Simulation summary

crystal; system; theory; remark; result
amorphous Ga-Zn mixed oxide with a molar Ga-to-Zn ratio of 2:1; "O atom (bonded to 2 Ga and 2 Zn; 2.72 Å from the defect) at an O vacancy (charge 0; the missing O was bonded to 2 Ga and 1 Zn; nearest metals Ga at 1.5 Å, Ga at 1.5 Å, Zn at 2.3 Å, Ga at 2.9 Å and Ga at 3.3 Å)"; LAK on r2SCAN geometries; "such values missed their lab check; a learned potential made the glass"; oxygen-17 quadrupolar coupling C_Q 3.40 MHz
gaseous Ru(O2CH); name: (formato)ruthenium; binary-encounter-Bethe (BEB) theory on G0W0 levels//ωB97X-D3(BJ); not checked against measurements; "peak total electron-impact ionisation cross-section 12.6 Å²; electron energy E_max at peak ionization cross section 81 eV"
(100) surface of copper, initially bare, with 1.0 chlorine atoms added per square nanometer; recoil ejection of Cu from the surface, outward kick perpendicular to the surface on the Cu atom (8 Cu-Cu plus 1 Cu-Cl surface bonds, 1.67 Å below the top atom), 1.01 nm² supercell at 0 K, one trajectory after 5.337 eV recoil; r2SCAN molecular dynamics; -; "ΔPE at 143.52 fs 4.46 eV; ΔPE at 188.17 fs 4.45 eV"
amorphous multicomponent oxide with In, Ga and Zn cations in a mole ratio of 2:1:1; "O atom (bonded to 4 In; 3.13 Å from the defect) at an O vacancy holding one H (charge -1; as H on metal; the missing O was bonded to 1 In, 1 Ga and 1 Zn; nearest metals Zn at 1.5 Å, Ga at 1.8 Å, In at 2.0 Å, Ga at 2.7 Å and Zn at 3.5 Å)"; HSE06 on r2SCAN geometries; "such values missed their lab check; a learned potential made the glass; the structure isn't a minimum in HSE06; it may ionize in a larger cell; metals trap two of the electrons, and in HSE06 such forms are almost never as stable as charge +1"; oxygen-17 quadrupolar coupling C_Q 2.68 MHz